Simulation summary

| Crystal | Space group | Theory | B0 [GPa] |
|---|---|---|---|
| vanadium manganese germanide V₃Mn₃Ge₂ | Pmm2, No. 25 | MACE-MPA-0 (machine-learned potential) | 126 |
| Au-Co-Ni compound Au₅CoNi₂ | I4/mmm, No. 139 | PET-OMat-S (machine-learned potential) | 146 |